DFT results

Crystal	Space group	Case	Theory	Result
SrCaIrAuIn4	P1	-	PBEsol	density of states within about 0.4 eV of the Fermi level 0.463 states/eV per atom
In4IrSc5	P4/mmm, no. 123	-0.5% (001) biaxial strain	WC	density of states within about 0.2 eV of the Fermi level 0.888 states/eV per atom